Simulation summary

1. Al3P2Sb (space group P3m1), -0.8% uniaxial strain along [11-20]: HSE06 hybrid DFT theoretical min. direct gap 1.427 eV
2. 33R-SiC (space group R3m, rhombohedral), (112̄0) biaxial strain, ε = -0.5%: DD-r2SCANH theoretical min. direct gap 4.413 eV; vs expt.: unstrained SiC (cubic, F-43m): smallest direct gap 6.0 eV (300 K)
3. AgCuGa2O4 (space group P-6m2), -2.4% biaxial strain in the (0001) plane: HSE06 hybrid DFT theoretical min. direct gap 3.129 eV, strain energy 13.77 meV atom⁻¹, mean biaxial stress (tension positive) -8.365 GPa
4. ZrGeO4 (space group Cmmm): mBJ theoretical min. direct gap 2.877 eV
5. Mg₂SnSiN₄ (space group I4̄2m, tetragonal), under an applied pressure of 10 GPa: DFT (PBEsol) theoretical min. direct gap 2.202 eV
6. In₃BP₄ (space group Amm2, orthorhombic): HSE06 hybrid DFT theoretical min. direct gap 0.680 eV
7. ScSeF (space group C2/m, monoclinic): r2SCAN+D3(BJ) theoretical min. direct gap 1.977 eV
8. LiNbO2 (space group P63/mmc), +1.6% biaxial strain in the (11-20) plane: r2SCANh theoretical min. direct gap 2.223 eV
9. NaYO2 (space group P63/mmc), +1% uniaxial strain along [11-20]: r2SCAN meta-GGA theoretical min. direct gap 4.726 eV
10. Zn₄AsPN₆ (space group Cm, monoclinic), (010) biaxial strain, ε = -1%: MVS theoretical min. direct gap 3.429 eV
11. NaLi₃B₂F₁₀ (space group C2/m, monoclinic), (001) biaxial strain, ε = -0.5%: GW (G₀W₀@HSE06) theoretical min. direct gap 12.70 eV
12. B2Al3As5 (space group I-4m2): DD-PBE0+SOC theoretical min. direct gap 1.077 eV
13. Ga₂S₂Se (space group Cc, monoclinic), -3% (001) biaxial strain, out-of-plane dimension fixed: HSE06 hybrid DFT theoretical min. direct gap 2.831 eV, strain energy 9.911 meV atom⁻¹, mean biaxial stress (tension positive) -2.482 GPa
14. La2Ga2O2Se3S (space group Pmc21): DFT-LDA theoretical min. direct gap 1.791 eV
15. Mg₂PN₃ (space group Cmc2₁, orthorhombic), (100) biaxial strain, ε = +1%: HSE06 hybrid DFT theoretical min. direct gap 5.797 eV
16. LuScO₃ (space group P2₁/m, monoclinic): RS-DDH theoretical min. direct gap 6.350 eV
17. SnHgS₂ (space group P3m1, trigonal): B3LYP theoretical min. direct gap 1.935 eV
18. InAl3Sb2As2 (space group Cm), -1.6% biaxial strain in the (010) plane: r2SCANh theoretical min. direct gap 0.849 eV
19. alpha-SnS (space group Pnma), -2% uniaxial strain along [001]: optB86b-vdW theoretical min. direct gap 1.219 eV; vs expt.: unstrained SnS (orthorhombic, Pnma): smallest direct gap 1.3 eV (approximate)
20. ordered Sn₀.₅Ge₀.₅O (space group P4mm, tetragonal): HSE06 hybrid DFT theoretical min. direct gap 2.771 eV
21. WMo₂S₂Se₄ (space group Cm, monoclinic): HSE06+D3(BJ) theoretical min. direct gap 1.881 eV
22. In₂AlSb₃ (space group P3m1, trigonal): DFT-LDA theoretical min. direct gap 0.200 eV
23. SrAsH (space group P2₁/m, monoclinic), (010) biaxial strain, ε = +0.8%: DD-RSH-CAM theoretical min. direct gap 1.652 eV
24. NaBaSeF (space group P4/nmm): GW (G₀W₀@HSE06) theoretical min. direct gap 4.952 eV
25. Bi₂O₂ClBr (space group P4mm, tetragonal): HSE06 hybrid DFT (remark: doubtful: it relaxed to a cell whose proportions differ from the given one's by over 8%) theoretical min. direct gap 3.932 eV
26. high-temperature Ru₂Ge₃, under an applied pressure of 6 GPa: MN12-SX theoretical min. direct gap 1.242 eV; vs expt.: Ru2Ge3 (tetragonal high-temperature phase, P-4c2) at ambient pressure: band gap 0.34 eV (high-temperature phase, gap derived from resistivity, resistivity vs temperature)
27. SnPb₃F₄Br₄ (space group Cm, monoclinic), +1.6% [010] uniaxial strain: HSE06 hybrid DFT theoretical min. direct gap 3.324 eV
28. CdNb2O6 (space group C2/m): DFT (PBEsol) theoretical min. direct gap 3.309 eV
29. Cs₂SrCd₂S₄ (space group C2/m, monoclinic), with the lattice vectors of Cs₂SrZn₂S₄: HSE06 hybrid DFT theoretical min. direct gap 3.057 eV
30. BeZn₅Se₆ (space group P3m1, trigonal): DFT (PBEsol) theoretical min. direct gap 1.517 eV
31. BSi₂As (space group I4̄2d, tetragonal), (100) biaxial strain, ε = +1%: HSE06 hybrid DFT theoretical min. direct gap 0.602 eV, strain energy 2.362 meV atom⁻¹, mean biaxial stress (tension positive) 2.311 GPa
32. Sr3STe2 (space group P-3m1), on the lattice of Ba3STe2: HSE06 hybrid DFT theoretical min. direct gap 2.756 eV